First-principles data

- rutile tin(IV) oxide, point defect Mn_{Sn}, charge +1, spin 2, about C2v symmetry, nucleus: O with 1 Mn at 1.85 Å and 2 Sn at 2.11 Å, 1.85 Å from the atom with the most spin: PBEsol on HSE06 geometries Fermi contact hyperfine coupling a_iso of ¹⁷O 0.56 MHz, electron–nuclear dipolar coupling constant T for ¹⁷O (A∥ = A_iso + 2T) 2.86 MHz, eQV_zz/h at the ¹⁷O nucleus 5.95 MHz, integrated spin magnetization in the atom's Voronoi volume 0.079 electrons